Calculated properties

formula	space group	case	theory	result
Si₅C₃	P1, no. 1	C_Si⁰ defect (next to 3 C), 32-atom cell, C-rich	r²SCAN	energy of formation 2.63 eV
CuTe2Cl	P21/c	sheet, 2 layers	PBE+D3(BJ)	ionization energy 5.03 eV